Calculated properties

crystal; symmetry; case; experiment; theory; remark; surface energy per unit area [J m⁻²]
orthorhombic Pt1 Si2 Ti1(010); Pmc2₁, No. 26; 6.6 Å thick film; -; PET-OMat-S (machine-learned potential); -; 1.52
Y2ClF; R3m; (11-20) surface, 3.7 Å film; -; DFT (LDA); doubtful: it includes the strain energy of another functional's geometry; 0.92
orthorhombic Ir1 Si2 Ti1(100); Pmn2₁, No. 31; 7.9 Å thick film; -; DFT-PBE; -; 1.29
orthorhombic B2 Ga1 N3(100); Imm2, No. 44; 8.2 Å thick film; -; DFT-PBEsol; -; 1.75
CuPt-ordered InGaAs₂(11-20); -; 8.3 Å thick film; -; DFT-PBEsol; -; 0.55
rock-salt BaTe(110); -; 22.6 Å thick film; -; DFT (r2SCAN); doubtful: it includes the strain energy of another functional's geometry; 0.57
akimotoite (MgSiO₃); -; (10-11)-oriented surface, 7.9 Å thick film; -; DFT-PBEsol; doubtful: it includes the strain energy of another functional's geometry; 1.78
FeB-type HfSi(001); -; 10.4 Å thick film; -; LDA (VWN); doubtful: it includes the strain energy of another functional's geometry; 2.73
trigonal Br6 Cd1 Cs2 Mg1(10-10); P-3m1, No. 164; 6.6 Å thick film; -; DFT (LDA); doubtful: it includes the strain energy of another functional's geometry; 0.15
orthorhombic As2 O1 Si2(010); Cmc2₁, No. 36; 12.6 Å thick film; -; PBE+D3; doubtful: it includes the strain energy of another functional's geometry; 0.76
orthorhombic Co1 Cu3(001); Cmcm, No. 63; 5.3 Å thick film; -; DFT-PBEsol; -; 2.13
orthorhombic Cd1 Cl1 S2 Sb1(001); Pnma, No. 62; 6.4 Å thick film; -; MS2; doubtful: it includes the strain energy of another functional's geometry; 0.31
trigonal Cu1 Ni1 Sb2(11-20); P-3m1, No. 164; 6.1 Å thick film; -; DFT (LDA); doubtful: it includes the strain energy of another functional's geometry; 1.12
tetragonal Ga1 In3 Te4(100); I-42m, No. 121; 8.3 Å thick film; -; DFT-PBEsol; -; 0.20
ZrGeTe4; Cmc21; (110) surface, 11.6 Å film; -; DFT (r2SCAN); -; 0.58
zinc-blende GaBi(110); -; 4.5 Å thick film; -; MACE-MPA-0 (machine-learned potential); -; 0.27
MgHgZn3S5; R3m; (11-20) surface, 3.9 Å film; -; PBE+D3; doubtful: it includes the strain energy of another functional's geometry; 0.57
cubic GaP(110); -; 7.8 Å thick film; surface energy 1.9 J/m² (zinc-blende, (110) face); DFT-PBE; -; 0.73
δ′-Ti₂N(001); -; 8.8 Å thick film; -; DFT-PBEsol; -; 2.16
MnFeB8; P2/m; (110) surface, 7.5 Å film; -; DFT (LDA); doubtful: it includes the strain energy of another functional's geometry; 2.14
monoclinic Al4 Ge1 O8(001); C2/m, No. 12; 15.1 Å thick film; -; DFT-PBEsol; -; 1.66
rock-salt TiC; Fm-3m; (001) surface, 13.0 Å film; TiC (Fm-3m): mean surface energy 1.19 J/m² (face); DFT-PBE; -; 1.62
hexagonal As1 Ni2 Sb1(11-20); P-6m2, No. 187; 9.4 Å thick film; -; DFT (LDA); doubtful: it includes the strain energy of another functional's geometry; 1.23
trigonal Ga3 Pt2(0001); P-3m1, No. 164; 10.4 Å thick film; -; DFT-PBE; doubtful: it includes the strain energy of another functional's geometry; 0.95
trigonal Hf1 N3 Zr2(10-10); P-3m1, No. 164; 5.5 Å thick film; -; DFT-PBEsol; -; 2.86
WMo; Cmmm; (100) surface, 7.8 Å film; -; EAM (force field); -; 2.77
cubic Pb3 Y1(111); Pm-3m, No. 221; 17.0 Å thick film; -; LDA (VWN); doubtful: it includes the strain energy of another functional's geometry; 0.62
monoclinic Co1 Ge1 Ni1 Si1(100); P2₁, No. 4; 13.5 Å thick film; -; DFT-PBE; doubtful: it includes the strain energy of another functional's geometry; 0.73
MgScAlO4; R3m; (11-20) surface, 8.1 Å film; -; DFT (LDA); doubtful: it includes the strain energy of another functional's geometry; 1.50
ferroelectric LiNbO₃(11-20); -; 5.2 Å thick film; -; PET-OMAD-S+D3(BJ) (machine-learned potential); -; 1.34
rhombohedral Al3 As3 Ga2 Sb2(11-20); R3m, No. 160; 4.2 Å thick film; -; DFT-PBEsol; -; 0.52
B1 LuSe(110); -; 3.9 Å thick film; -; DFT-PBE; doubtful: it includes the strain energy of another functional's geometry; 0.77